Computed values

* U₂TcN₂ in I4/mmm: r2SCAN enthalpy of formation -1.17 eV per atom
* Cu₇Si in Fm3̄m: r2SCAN+rVV10 density ρ 8.63 g/cm^3, formation energy with respect to competing phases 11 meV atom⁻¹, cohesive energy 4.26 eV per atom, Fermi-level density of states 0.23 per eV per atom
* Cd3ZnS4 in P-43m: r2SCAN+rVV10 density ρ 4.69 g/cm^3, formation energy with respect to competing phases 12 meV atom⁻¹, cohesive energy 3.07 eV per atom
* In₆WO₁₂ in R3̄: r2SCAN electronic dielectric permittivity εel (r2SCAN meta-GGA) 4.82
* MgV₂O₆ in C2/m, Ni_Mg defect: the study of a defect (r2SCAN, against HSE06's band edges) ΔHf of the defect at EF = E_VBM + Eg/2 in its most favorable growth limit 0.25 eV, defect formation energy at mid-gap on the lowest-energy site under the most favorable growth conditions 0.25 eV
* Zr₃Rh₄Si₄ in Immm, (121)-oriented surface: r2SCAN ΔE_H₂O* (r2SCAN) -1.03 eV, ΔE_NH₃* (r2SCAN) -1.24 eV, E_ads(H₂O) − E_ads(NH₃) (r2SCAN) 0.211 eV
* Lu₁₇Al₆TcO₃₆ in P1, (101)-oriented surface: r2SCAN (remark: may be polar) surface energy σ 1.71 J/m²
* BaSr₁₁Cu₁₂Sc₁₂Se₃₆ in Imm2: r2SCAN volume 22.8 A^3/atom
* Au₁₂ZnIn₃ in Pmm2: r2SCAN enthalpy of formation -0.13 eV per atom
* Mg₃MnO₄ in Cmmm: r2SCAN+U volume 9.8 A^3/atom
* Ce2W2Si2C in C2/m: r2SCAN volume 18.7 A^3/atom
* Si₂Se in Pmmn: r2SCAN+D4 interlayer sliding barrier 7.82 meV/Å^2